Computed values

Calculations on an In atom (bonded to 5 O at 2.04 to 2.33 Å) in a-InGaZnO4 (defect-free, quenched sample 6) with LAK on r2SCAN geometries (remark: such values missed their lab check, which had only other elements; a learned potential made the glass) yield a ¹¹⁵In quadrupolar coupling constant C_Q of 292 MHz.